Formula; System; Theory; Remark; Forward energy barrier [eV]; Backward barrier [eV]
O-vacancy defect near the SiO₂/Si(001) interface, structure 3; 0.9 Å into the Si from interface 1, total charge 0, reaction: among the atoms of Si-Si + NH3, a step that breaks N-H and forms Si-H; r2SCAN+rVV10; "one path at one site in one model; a more direct path may be much lower; not checked against measurements"; 0.46; 0.82